{"compound": "β-Si3N4(0001) with surface densities of 6.0 nm⁻² for NH2 and 6.0 nm⁻² for NH", "system": "band of the N-H stretch of weakly hydrogen-bonded NH2 bonded to Hf and Si (one mode per cell) at the reacting site before the step N-HfCl3* + NH3 → N-HfCl2(NH2)* + HCl (earlier: HfCl4 binds at N-H and loses Cl as HCl), cell area 1.5 nm²", "method": "r2SCAN+rVV10", "remark": "such values missed their lab check in r2SCAN+rVV10; rough for a hydrogen-bonded group", "anharmonicity-corrected wavenumber (Morse model) [cm⁻¹]": 3144}
{"compound": "amorphous SiO2 with 4.1 OH/nm²", "system": "band of the O-H stretch of hydrogen-bonded OH bonded to Si (the 2nd highest in wavenumber of 3 such; one mode per cell) at the reacting site after the step O-H* + SiMe2(NMe2)2 → O-SiMe(NMe2)2* + CH4, cell area 1.5 nm²", "method": "r2SCAN+rVV10", "remark": "such values missed their lab check in r2SCAN+rVV10; one small patch, and a learned potential made the glass; the product may have lower forms; rough for a hydrogen-bonded group", "anharmonicity-corrected wavenumber (Morse model) [cm⁻¹]": 3104}